DFT results

With DFT-PBE, we obtain for LaFeO4 in I4_1/amd, tetragonal an atomic volume of 15 Å^3/atom. With DFT-r2SCAN, we obtain for Ba2FeSnO6 in Cm an atomic volume of 14 Å^3/atom. Calculations on TaTeSe in Pmma, orthorhombic with r2SCAN+D4 yield a formation energy per atom of -0.7 eV atom⁻¹. With DFT-r2SCAN, we obtain for ordered In0.75Ga0.25S in R3m, rhombohedral a weight loss as sulfur in the first decomposition step of 17.7 %. With r2SCAN+rVV10, we obtain for Sc2Sb in P4/nmm, tetragonal a mass per unit volume of 5.09 g/cm³, a formation energy ΔE_cp relative to the most competing phases of -31 meV per atom, a cohesive energy (E_coh) of 4.66 eV atom⁻¹ and a total density of states (TDOS) at E_F of 0.62 per eV per atom. Calculations on Li2AlCrO4 in R-3m, rhombohedral with r2SCAN+U yield a stabilisation energy of spiral magnetic order with respect to the lowest-energy collinear order of 1.9 meV per magnetic atom, a turn angle per unit length of the magnetic spiral of 422 ° per nm, a modulation period of the spiral spin structure of 9 Å and an angular deviation δθ from collinearity for the nearest twisted spin pair in the magnetic spiral of 60 degrees. Calculations on Rb2OsNbO6 in P6_3mc, hexagonal with DFT-r2SCAN yield a maximum on-site magnetic moment of 1.21 μB, a net magnetization of 0.00 T and a ferromagnetic stabilization energy relative to the lowest competing magnetic order of -73 meV per magnetic atom. With DFT-PBE, we obtain for Re3P in I-42m, tetragonal an atomic volume of 14 Å^3/atom.